First-principles data

1. the aqueous cleavage of the Si-H bond of SiH(SiH3)2-H (a cluster model of silicon) by HF, 3 further explicit waters, etchant at 1 mol/L, associative path: LC-ωPBE-D3(BJ)/SMD//B3LYP-D4 (remark: this method missed its lab check; in ωB97M-V/SMD it lies below a neighboring minimum, so is no barrier from that side) free energy of the second transition state (Si–H bond breaking and hydrogen transfer) with respect to the isolated reactants at 25 °C 83.6 kJ mol⁻¹